Computed values

crystal; symmetry; case; theory; remark; conduction band minimum below the vacuum level [eV]
Bi2Sb2Se3Te3; Cm; sheet, 1 layer; DFT-PBEsol; doubtful; 4.84
antifluorite Na2S; Fm-3m; (110) surface, 13.9 Å film; DFT-PBE; -; 2.35